The reaction Zr(SCH3)* + 3 F* → Zr vacancy + ZrF3(SCH3)(g) at a top Zr atom (originally bonded to 6 F; already out on the surface, 6.4 Å from its lattice site) on fluorinated m-ZrO2(-111) with 18.0 F/nm² (reconstructed surface, 1.33 nm² cell) was studied in HSE06-D3(BJ)//r2SCAN+rVV10 (remark: not checked against measurements; the surface has many rebuilt forms, and lower ones may exist; the surface is metastable, as it has a lower form), where its energy to desorb the etch product equals 2.77 eV.